When Nb3VS10 (Pm) is calculated with rVV10, the calculated band gap is 0.28 eV. We ran evGW0@r2SCAN on PbZn3Se2Te2 (Amm2) (on the lattice of PbCd3Se2Te2) and found that its calculated band gap is 1.45 eV. When SrCaGe2Se4 (P2/m) (+1.2% biaxial strain in the (001) plane) is calculated with HSE06, the calculated band gap is 1.93 eV. We ran HSE06 on Mg3Hf3NiPd5 (Cmm2) (at 4 GPa) and found that its calculated band gap is 0.00 eV.